DFT results

HSE06 run on FePSe in P2_1/c, (010) surface, top layer PSe, then Fe, from the bulk band edges finished: IP = 5.6 eV
HSE06 run on Ca2ScTaN4 in P2/m, (111) surface, top layer 2 N, then Ca2ScTa, from the bulk band edges finished: IP = 3.6 eV
r2SCAN+rVV10 run on Mg4Se3S in Pmn2_1, (100) surface, top layer Mg2Se2, then Mg2SeS, from the bulk band edges finished: IP = 6.7 eV
r2SCAN+rVV10 run on Zn2TeSe in P-4m2, (100) surface, top layer ZnTe, then ZnSe, from the bulk band edges finished: IP = 5.6 eV
r2SCAN+U run on Ag2CuFeF7 in C2/c, (11-1) surface, top layer F, then F and F, from the bulk band edges finished: IP = 7.3 eV
HSE06 run on Ge7Si25 in P1, (001) surface, top layer GeSi3, then GeSi3 and 4 Si, from the bulk band edges finished: IP = 5.3 eV
HSE06 run on HgCd2Te2Se in Cmc2_1, (010) surface, top layer HgTe2Se, then 2 Cd, from the bulk band edges finished: IP = 5.8 eV
HSE06 run on andalusite (Al2SiO5), (110) surface, top layer 2 O, then a half-occupied layer of Al2Si2O2 and O, from the bulk band edges finished: IP = 10.4 eV
r2SCAN run on Mg3ZnO4 in Pmmm, (102) surface, ending in Mg3ZnO4 over Mg3ZnO4, from the bulk band edges finished: IP = 4.9 eV
HSE06 run on Na(H3PO4)(HSO4) in P2_1, (10-1) surface, top layer NaHO, then O, from the bulk band edges finished: IP = 8.7 eV
HSE06 run on AgBS2 in C2/c, (010) surface, top layer 2 S, then Ag, from the bulk band edges finished: IP = 5.9 eV
r2SCAN run on CuGaTeS in Cc, (11-1) surface, ending in Te over Ga, from the bulk band edges finished: IP = 4.8 eV
r2SCAN run on HfNbO4 in I41md, (110) surface, ending in 2 O over HfNb, from the bulk band edges finished: IP = 4.4 eV
HSE06 run on C26H20N4O18Tb2 in P-1, (001) surface, top layer O (out of HO), then HN (out of H2N), H (out of H2N), C, C, H (out of HO) and C, from the bulk band edges (remark: 4f levels left out) finished: IP = 7.7 eV
r2SCAN run on Y2CuO4 in Cmce, (111) surface, ending in O over 2 Cu, from the bulk band edges finished: IP = 5.8 eV
r2SCAN+rVV10 run on RbIn3S5 in P2/m, (100) surface, top layer a half-occupied layer of S, then S and InS, from the bulk band edges finished: IP = 6.3 eV
HSE06 run on RbMnO2 in P-1, (010) surface, top layer Rb, then Rb and 3 O, from the bulk band edges finished: IP = 3.7 eV
HSE06 run on alpha-AgF2 in Pbca, (100) surface, top layer a half-occupied layer of Ag, then F, from the bulk band edges finished: IP = 8.5 eV
HSE06 run on TiSn2O6 in P4_2/mnm, (101) surface, top layer a half-occupied layer of Ti, then O, from the bulk band edges finished: IP = 8.3 eV
r2SCAN+U run on kagome-staircase Ni3V2O8, (110) surface, top layer O, then a half-occupied layer of O and NiVO, from the bulk band edges finished: IP = 7.9 eV
HSE06 run on La3CrN5 in I4/mcm, (112) surface, top layer a half-occupied layer of La, then N, from the bulk band edges finished: IP = 2.2 eV
r2SCAN run on Ba5Nb2O10 in Cmc2_1, (010) surface, top layer a half-occupied layer of Ba, then a half-occupied layer of Ba and O, from the bulk band edges finished: IP = 4.2 eV
HSE06 run on orthorhombic GeS2, (111) surface, top layer S, then S and 2 S, from the bulk band edges finished: IP = 7.0 eV
HSE06 run on CaCu2S2 in P-3m1, (10-11) surface, top layer Cu, then S, from the bulk band edges finished: IP = 4.5 eV